Simulation summary

amorphous InGaZnO<sub>4</sub> network, reaction Ga-O + CH3OH → Ga-OCH3 + H-O of one molecule with one Ga-O bond, representative Ga–O bond of 1.86 Å, attacked Ga 5-coordinated by O, leaving O bonded to 2 Ga, 1 In and 1 Zn at 91°, 100° and 158° to the bond | PBE0-D3(BJ) on r2SCAN+rVV10 geometries (remark: a learned potential made the glass; the attacked bond doesn't fully break) | calculated gap of the cell at Γ (at the transition state) 3.06 eV | calculated gap of the cell at Γ (in the product) 2.98 eV
amorphous GeSe<sub>2</sub> network, reaction Ge-Se + H2O → Ge-OH + H-Se of one molecule with one Ge-Se bond, for one representative 2.39 Å Ge–Se bond, attacked Ge coordinated by 4 Se, leaving Se by 2 Ge, Ge–Se–Ge angle 78° | PBE0-D3(BJ) on r2SCAN+rVV10 geometries (remark: a learned potential made the glass) | calculated gap of the cell at Γ (before the molecule comes) 2.39 eV | calculated gap of the cell at Γ (with the molecule beside it, before it reacts) 2.43 eV | calculated gap of the cell at Γ (in the product) 2.34 eV
organosilicate glass (SiCOH) with one methyl group to each Si (modelled as Si22C22O33H66), reaction Si-CH3 + HBr → Si-Br + CH4 of one molecule with one Si-CH3 bond, at one 1.84 Å bond picked as typical, with the attacked Si bonded to O at 1.62, O at 1.63, O at 1.63 and C at 1.84 Å, and the leaving C to 3 H and 1 Si at angles of 111°, 111° and 111° to the bond | r2SCAN+rVV10 (remark: the glass is a bond-switching model) | calculated gap of the cell at Γ (before the molecule comes) 5.91 eV | calculated gap of the cell at Γ (with the molecule beside it, before it reacts) 5.92 eV | calculated gap of the cell at Γ (at the transition state) 4.25 eV | calculated gap of the cell at Γ (in the product) 5.90 eV
amorphous SnO<sub>2</sub> network, reaction Sn-O + HCl → Sn-Cl + H-O of one molecule with one Sn-O bond, one bond chosen as representative, 2.05 Å long, coordination 6 O at the attacked Sn and 3 Sn at the leaving O, angles to the bond at that O 102° and 130° | r2SCAN+rVV10 (remark: a learned potential made the glass) | calculated gap of the cell at Γ (before the molecule comes) 1.26 eV
amorphous SiOₓ with x = 1.75 (modelled as Si40O70), reaction Si-Si + HCl → Si-Cl + H-Si of one molecule with one Si-Si bond, at one 2.3 Å bond picked for a low product, with the attacked Si bonded to 3 O and 1 Si, and the leaving Si to 3 O and 1 Si at angles of 110°, 110° and 111° to the bond | PBE0-D3(BJ) on r2SCAN+rVV10 geometries (remark: the glass is a bond-switching model) | calculated gap of the cell at Γ (before the molecule comes) 6.37 eV | calculated gap of the cell at Γ (with the molecule beside it, before it reacts) 6.38 eV | calculated gap of the cell at Γ (in the product) 6.37 eV
amorphous CaMgSi<sub>2</sub>O<sub>6</sub> network, reaction Ca-O + NH3 → Ca-NH2 + H-O of one molecule with one Ca-O bond, site: one bond selected for low TS energy, length: 2.38 Å, attacked Ca neighbours: 5 O, leaving O neighbours: 1 Si + 3 Ca, angles to the bond at O: 112°, 118°, 136° | PBE0-D3(BJ) on r2SCAN+rVV10 geometries (remark: a learned potential made the glass) | calculated gap of the cell at Γ (before the molecule comes) 6.69 eV | calculated gap of the cell at Γ (with the molecule beside it, before it reacts) 6.66 eV | calculated gap of the cell at Γ (at the transition state) 5.39 eV | calculated gap of the cell at Γ (in the product) 5.60 eV
amorphous GeS<sub>2</sub> network, reaction Ge-S + H2 → Ge-H + H-S of one molecule with one Ge-S bond, for one 2.33 Å Ge–S bond chosen for its low-energy transition state, attacked Ge coordinated by 4 S, leaving S by 3 Ge, Ge–S–Ge angles 76° and 81° to that bond | PBE0-D3(BJ) on r2SCAN+rVV10 geometries (remark: a learned potential made the glass; a higher saddle may lie on the way) | calculated gap of the cell at Γ (at the transition state) 3.28 eV
hydrogen-free silicon oxycarbide glass with 9 atomic percent carbon (simulated as Si<sub>42</sub>C<sub>10</sub>O<sub>64</sub>), reaction Si-O + HBr → Si-Br + H-O of one molecule with one Si-O bond, one representative site, d(Si–O) = 1.66 Å, ∠Si–O–Si = 129°, attacked Si bound to 3 O + 1 C, leaving O to 2 Si | PBE0-D3(BJ) on r2SCAN+rVV10 geometries (remark: the glass is a bond-switching model; the attacked bond doesn't fully break) | calculated gap of the cell at Γ (at the transition state) 6.26 eV | calculated gap of the cell at Γ (in the product) 6.36 eV
amorphous Al<sub>2</sub>SiO<sub>5</sub> network, reaction Al-O + NH3 → Al-NH2 + H-O of one molecule with one Al-O bond, at one representative 1.8 Å Al–O bond, attacked Al coordinated by 4 O, leaving O by 1 Si and 2 Al at 92° and 138° to that bond | PBE0-D3(BJ) on r2SCAN+rVV10 geometries (remark: a learned potential made the glass) | calculated gap of the cell at Γ (before the molecule comes) 6.51 eV | calculated gap of the cell at Γ (with the molecule beside it, before it reacts) 6.51 eV | calculated gap of the cell at Γ (at the transition state) 6.46 eV | calculated gap of the cell at Γ (in the product) 6.34 eV
a-SiOₓ (x = 1.5, Si<sub>44</sub>O<sub>66</sub> model), reaction Si-Si + HCl → Si-Cl + H-Si of one molecule with one Si-Si bond, for one 2.31 Å bond taken as typical, between an attacked Si with 1 O and 3 Si nearest neighbours and a leaving Si with 3 O and 1 Si at 105°, 111° and 116° to the bond | PBE0-D3(BJ) on r2SCAN+rVV10 geometries (remark: the glass is a bond-switching model) | calculated gap of the cell at Γ (before the molecule comes) 4.58 eV | calculated gap of the cell at Γ (with the molecule beside it, before it reacts) 4.63 eV | calculated gap of the cell at Γ (at the transition state) 4.46 eV | calculated gap of the cell at Γ (in the product) 4.66 eV
amorphous HfSiO4, reaction Si-O + HCl → Si-Cl + H-O of one molecule with one Si-O bond, at one 1.61 Å bond picked for a low transition state, with the attacked Si bonded to 4 O, and the leaving O to 1 Si and 1 Hf at an angle of 109° to the bond | PBE0-D3(BJ) on r2SCAN+rVV10 geometries (remark: a learned potential made the glass) | calculated gap of the cell at Γ (before the molecule comes) 6.72 eV
amorphous La<sub>2</sub>Si<sub>2</sub>O<sub>7</sub> network, reaction Si-O + HF → Si-F + H-O of one molecule with one Si-O bond, one representative site: d(Si–O) = 1.6 Å, attacked Si neighbors 4 O, leaving O neighbors 1 Si + 2 La, ∠Si–O–X = 124°, 134° from this bond | PBE0-D3(BJ) on r2SCAN+rVV10 geometries (remark: a learned potential made the glass) | calculated gap of the cell at Γ (before the molecule comes) 6.96 eV
amorphous As<sub>2</sub>Se<sub>3</sub> network, reaction As-As + HF → As-F + H-As of one molecule with one As-As bond, d(As–As) = 2.57 Å, site selected for a low-lying TS, attacked As (2 Se + 1 As), leaving As (2 Se + 1 As, at 93° and 104° to the bond) | PBE0-D3(BJ) on r2SCAN+rVV10 geometries (remark: a learned potential made the glass; the highest of 2 saddles) | calculated gap of the cell at Γ (at the transition state) 2.13 eV
a-Si:H (10% H, H<sub>12</sub>Si<sub>108</sub> cell), reaction Si-Si + HCl → Si-Cl + H-Si of one molecule with one Si-Si bond, at one 2.43 Å bond picked for a low product, with the attacked Si bonded to 4 Si, and the leaving Si to 4 Si at angles of 62°, 91° and 119° to the bond | PBE0-D3(BJ) on r2SCAN+rVV10 geometries (remark: a learned potential made the glass) | calculated gap of the cell at Γ (before the molecule comes) 2.23 eV